Within HSE06, As at an interstitial site in 4H-silicon carbide (space group P63mc) (remark: the guest may have taken a host atom's site; this charge state isn't settled) is found to have a distance from the As atom to its nearest neighbour, C (charge +5) of 1.90 Å, a distance from the As atom to its nearest neighbour, Si (charge +2) of 2.20 Å, a distance from the As atom to its nearest neighbour, Si (charge +1) of 2.20 Å, a distance from the As atom to its nearest neighbour, Si (charge 0) of 2.19 Å and a distance from the As atom to its nearest neighbour, Si (charge -1) of 2.19 Å.